First-principles data

| Crystal | System | Method | Remark | Result |
|---|---|---|---|---|
| α-cristobalite SiO2(101) with 4.9 Q3 silanols (single Si-OH) per nm² | reaction Mg-O-H* + Hf(NMe2)4 → Mg-O-Hf(NMe2)3* + HNMe2 (next cycle's ligand exchange; following O-H* + MgCp2 → O-Mg(C5H5)* + CpH and then O-Mg(C5H5)* + H2O → O-Mg(OH)* + CpH; the grafted Mg is bonded to two O and one OH of the surface), periodic surface cell, 1.63 nm² | r2SCAN+rVV10 | the reference surface relaxed to a lower form | Bader partial charge of the reacting oxygen atom at the transition state -1.42 e; Bader partial charge of the reacting hydrogen atom at the transition state 0.57 e; Bader partial charge of the reacting hafnium atom at the transition state 2.48 e; Bader partial charge of the reacting nitrogen atom at the transition state -1.25 e |
| amorphous Al2O3 surface bearing 7.2 OH groups per nm² | reaction O-H* + MoCl5 → O-MoCl4* + HCl at a full inhibitor layer of phenol (bound by phenol + OH* → C6H5O* + H2O; 3.6 per nm²), less one molecule per cell,, simulation cell cross-section 1.11 nm² | r2SCAN+rVV10 | one patch of a glass that a learned potential made; the slab has a lower form | atoms-in-molecules (AIM) charge of the reacting O atom at the transition state -1.16 e; atoms-in-molecules (AIM) charge of the reacting H atom at the transition state 0.50 e; atoms-in-molecules (AIM) charge of the reacting Mo atom at the transition state 2.20 e; atoms-in-molecules (AIM) charge of the reacting Cl atom at the transition state -0.53 e |